{"compound": "monoclinic As2 Au1 Pd8", "space_group": "C2/m, No. 12", "method": "r2SCAN meta-GGA", "states at the Fermi level per eV per atom of its element (Pd 4d)": 0.31, "states at the Fermi level per eV per atom of its element (Au 5d)": 0.18, "states at the Fermi level per eV per atom of its element (As 4s)": 0.076, "states at the Fermi level per eV per atom of its element (As 4p)": 0.47}
{"compound": "cubic B1 In2 Sc6", "space_group": "Fm-3m, No. 225", "method": "r2SCAN meta-GGA", "states at the Fermi level per eV per atom of its element (Sc 3d)": 1.00, "states at the Fermi level per eV per atom of its element (In 5s)": 0.002, "states at the Fermi level per eV per atom of its element (In 5p)": 0.10, "states at the Fermi level per eV per atom of its element (B 2p)": 0.032}
{"compound": "orthorhombic In4 Pd1 Pt1 Y2", "space_group": "Amm2, No. 38", "method": "r2SCAN meta-GGA", "states at the Fermi level per eV per atom of its element (Y 4d)": 0.69, "states at the Fermi level per eV per atom of its element (Pd 4d)": 0.12, "states at the Fermi level per eV per atom of its element (Pt 5d)": 0.15, "states at the Fermi level per eV per atom of its element (In 5s)": 0.027, "states at the Fermi level per eV per atom of its element (In 5p)": 0.27}
{"compound": "tetragonal Au1 Ir3 Zn4", "space_group": "I4/mmm, No. 139", "method": "r2SCAN meta-GGA", "states at the Fermi level per eV per atom of its element (Ir 5d)": 0.62, "states at the Fermi level per eV per atom of its element (Au 5d)": 0.12, "states at the Fermi level per eV per atom of its element (Zn 3d)": 0.017}
{"compound": "Ba3InO", "space_group": "Pm-3m", "method": "r2SCAN+rVV10", "states at the Fermi level per eV per atom of its element (Ba 5d)": 0.57, "states at the Fermi level per eV per atom of its element (In 5s)": 0.020, "states at the Fermi level per eV per atom of its element (In 5p)": 1.52, "states at the Fermi level per eV per atom of its element (O 2p)": 0.007}
{"compound": "MoNiAs2", "space_group": "P63/mmc", "method": "r2SCAN meta-GGA", "states at the Fermi level per eV per atom of its element (Mo 4d)": 0.53, "states at the Fermi level per eV per atom of its element (Ni 3d)": 0.38, "states at the Fermi level per eV per atom of its element (As 4s)": 0.033, "states at the Fermi level per eV per atom of its element (As 4p)": 0.14}
{"compound": "orthorhombic C3 Nb1 Ta2", "space_group": "Immm, No. 71", "method": "r2SCAN meta-GGA", "states at the Fermi level per eV per atom of its element (Ta 5d)": 0.38, "states at the Fermi level per eV per atom of its element (Nb 4d)": 0.56, "states at the Fermi level per eV per atom of its element (C 2p)": 0.14}
{"compound": "monoclinic Au3 Cu1 Zn6", "space_group": "P21/m, No. 11", "method": "r2SCAN meta-GGA", "states at the Fermi level per eV per atom of its element (Cu 3d)": 0.076, "states at the Fermi level per eV per atom of its element (Au 5d)": 0.059, "states at the Fermi level per eV per atom of its element (Zn 3d)": 0.005}
{"compound": "orthorhombic Ag8 Al1 Mg2", "space_group": "Immm, No. 71", "method": "r2SCAN meta-GGA", "states at the Fermi level per eV per atom of its element (Ag 4d)": 0.035, "states at the Fermi level per eV per atom of its element (Al 3p)": 0.54}
{"compound": "orthorhombic Ca3 Ni2 Si2", "space_group": "Pbcm, No. 57", "method": "r2SCAN meta-GGA", "states at the Fermi level per eV per atom of its element (Ca 3d)": 0.22, "states at the Fermi level per eV per atom of its element (Ni 3d)": 0.40, "states at the Fermi level per eV per atom of its element (Si 3p)": 0.38}
{"compound": "CaIr2Sb2", "space_group": "P4/nmm", "method": "r2SCAN meta-GGA", "states at the Fermi level per eV per atom of its element (Ca 3d)": 0.27, "states at the Fermi level per eV per atom of its element (Ir 5d)": 0.46, "states at the Fermi level per eV per atom of its element (Sb 5s)": 0.030, "states at the Fermi level per eV per atom of its element (Sb 5p)": 0.29}
{"compound": "hexagonal Ga3 In5 Mg3", "space_group": "P-62m, No. 189", "method": "r2SCAN meta-GGA", "states at the Fermi level per eV per atom of its element (In 5s)": 0.084, "states at the Fermi level per eV per atom of its element (In 5p)": 0.43, "states at the Fermi level per eV per atom of its element (Ga 4s)": 0.075, "states at the Fermi level per eV per atom of its element (Ga 4p)": 0.33}
{"compound": "cubic Al1 Ni1 Pt1 Zr1", "space_group": "F-43m, No. 216", "method": "r2SCAN meta-GGA", "states at the Fermi level per eV per atom of its element (Zr 4d)": 0.77, "states at the Fermi level per eV per atom of its element (Ni 3d)": 0.90, "states at the Fermi level per eV per atom of its element (Pt 5d)": 0.34, "states at the Fermi level per eV per atom of its element (Al 3p)": 0.38}
{"compound": "tetragonal Fe4 Nb1 Si2", "space_group": "P42/mnm, No. 136", "method": "r2SCAN meta-GGA", "states at the Fermi level per eV per atom of its element (Nb 4d)": 1.05, "states at the Fermi level per eV per atom of its element (Fe 3d)": 0.81, "states at the Fermi level per eV per atom of its element (Si 3p)": 0.20}
{"compound": "MgIrGe", "space_group": "P-62m", "method": "r2SCAN meta-GGA", "states at the Fermi level per eV per atom of its element (Ir 5d)": 0.33, "states at the Fermi level per eV per atom of its element (Ge 4s)": 0.025, "states at the Fermi level per eV per atom of its element (Ge 4p)": 0.34}
{"compound": "orthorhombic As1 Sb3", "space_group": "Pmm2, No. 25", "method": "r2SCAN+rVV10", "states at the Fermi level per eV per atom of its element (Sb 5s)": 0.014, "states at the Fermi level per eV per atom of its element (Sb 5p)": 0.068, "states at the Fermi level per eV per atom of its element (As 4s)": 0.016, "states at the Fermi level per eV per atom of its element (As 4p)": 0.070}
{"compound": "tetragonal Ge2 Hf1 Sb2 Ti1", "space_group": "P4mm, No. 99", "method": "r2SCAN meta-GGA", "states at the Fermi level per eV per atom of its element (Hf 5d)": 0.54, "states at the Fermi level per eV per atom of its element (Ti 3d)": 0.77, "states at the Fermi level per eV per atom of its element (Ge 4s)": 0.018, "states at the Fermi level per eV per atom of its element (Ge 4p)": 0.14, "states at the Fermi level per eV per atom of its element (Sb 5s)": 0.011, "states at the Fermi level per eV per atom of its element (Sb 5p)": 0.22}
{"compound": "hexagonal Au1 Er1 In1", "space_group": "P-62m, No. 189", "method": "r2SCAN meta-GGA", "states at the Fermi level per eV per atom of its element (Er 5d)": 0.47, "states at the Fermi level per eV per atom of its element (Au 5d)": 0.054, "states at the Fermi level per eV per atom of its element (In 5s)": 0.023, "states at the Fermi level per eV per atom of its element (In 5p)": 0.26}
{"compound": "orthorhombic Bi2 Mg1 O5", "space_group": "Cmcm, No. 63", "method": "r2SCAN meta-GGA", "states at the Fermi level per eV per atom of its element (Bi 6s)": 0.29, "states at the Fermi level per eV per atom of its element (Bi 6p)": 0.033, "states at the Fermi level per eV per atom of its element (O 2p)": 0.30}
{"compound": "rhombohedral Al1 Ba1 Ca1 Pd1", "space_group": "R3m, No. 160", "method": "r2SCAN+rVV10", "states at the Fermi level per eV per atom of its element (Ba 5d)": 0.88, "states at the Fermi level per eV per atom of its element (Ca 3d)": 0.43, "states at the Fermi level per eV per atom of its element (Pd 4d)": 0.20, "states at the Fermi level per eV per atom of its element (Al 3p)": 0.94}
{"compound": "orthorhombic Ni2 Sc2 Sn1", "space_group": "Immm, No. 71", "method": "r2SCAN meta-GGA", "states at the Fermi level per eV per atom of its element (Sc 3d)": 0.63, "states at the Fermi level per eV per atom of its element (Ni 3d)": 0.52, "states at the Fermi level per eV per atom of its element (Sn 5s)": 0.015, "states at the Fermi level per eV per atom of its element (Sn 5p)": 0.38}
{"compound": "Ti3Co2Ag", "space_group": "P4/mmm", "method": "r2SCAN meta-GGA", "states at the Fermi level per eV per atom of its element (Ti 3d)": 0.90, "states at the Fermi level per eV per atom of its element (Co 3d)": 0.22, "states at the Fermi level per eV per atom of its element (Ag 4d)": 0.067}
{"compound": "monoclinic In1 Sc1 Y4", "space_group": "P21/m, No. 11", "method": "r2SCAN meta-GGA", "states at the Fermi level per eV per atom of its element (Y 4d)": 0.79, "states at the Fermi level per eV per atom of its element (Sc 3d)": 0.93, "states at the Fermi level per eV per atom of its element (In 5s)": 0.019, "states at the Fermi level per eV per atom of its element (In 5p)": 0.31}
{"compound": "Mg5Pd", "space_group": "Cmmm", "method": "r2SCAN meta-GGA", "states at the Fermi level per eV per atom of its element (Pd 4d)": 0.090}
{"compound": "tetragonal Co2 Fe3", "space_group": "I4/mmm, No. 139", "method": "r2SCAN meta-GGA", "states at the Fermi level per eV per atom of its element (Fe 3d)": 0.33, "states at the Fermi level per eV per atom of its element (Co 3d)": 0.13}
{"compound": "orthorhombic Ba6 Ge5 N2", "space_group": "Pmmn, No. 59", "method": "r2SCAN meta-GGA", "states at the Fermi level per eV per atom of its element (Ba 5d)": 0.18, "states at the Fermi level per eV per atom of its element (Ge 4s)": 0.003, "states at the Fermi level per eV per atom of its element (Ge 4p)": 0.23, "states at the Fermi level per eV per atom of its element (N 2p)": 0.056}
{"compound": "orthorhombic Ca3 Cu2 Si4 Zn2", "space_group": "Immm, No. 71", "method": "r2SCAN meta-GGA", "states at the Fermi level per eV per atom of its element (Ca 3d)": 0.37, "states at the Fermi level per eV per atom of its element (Cu 3d)": 0.15, "states at the Fermi level per eV per atom of its element (Zn 3d)": 0.012, "states at the Fermi level per eV per atom of its element (Si 3p)": 0.43}
{"compound": "orthorhombic Er1 Ge1 Sn1", "space_group": "Cmcm, No. 63", "method": "r2SCAN meta-GGA", "states at the Fermi level per eV per atom of its element (Er 5d)": 0.49, "states at the Fermi level per eV per atom of its element (Sn 5s)": 0.035, "states at the Fermi level per eV per atom of its element (Sn 5p)": 0.37, "states at the Fermi level per eV per atom of its element (Ge 4s)": 0.026, "states at the Fermi level per eV per atom of its element (Ge 4p)": 0.22}
{"compound": "Ta2VMo", "space_group": "P4/mmm", "method": "r2SCAN meta-GGA", "states at the Fermi level per eV per atom of its element (Ta 5d)": 0.76, "states at the Fermi level per eV per atom of its element (V 3d)": 1.28, "states at the Fermi level per eV per atom of its element (Mo 4d)": 0.56}
{"compound": "CoNi2Rh", "space_group": "I-4m2", "method": "r2SCAN meta-GGA", "states at the Fermi level per eV per atom of its element (Co 3d)": 0.74, "states at the Fermi level per eV per atom of its element (Ni 3d)": 0.82, "states at the Fermi level per eV per atom of its element (Rh 4d)": 0.52}
{"compound": "Sc8Ni2Rh", "space_group": "C2/m", "method": "r2SCAN meta-GGA", "states at the Fermi level per eV per atom of its element (Sc 3d)": 0.77, "states at the Fermi level per eV per atom of its element (Ni 3d)": 0.33, "states at the Fermi level per eV per atom of its element (Rh 4d)": 0.10}
{"compound": "Hf3V3N", "space_group": "Fd-3m", "method": "r2SCAN meta-GGA", "states at the Fermi level per eV per atom of its element (Hf 5d)": 0.55, "states at the Fermi level per eV per atom of its element (V 3d)": 1.05, "states at the Fermi level per eV per atom of its element (N 2p)": 0.056}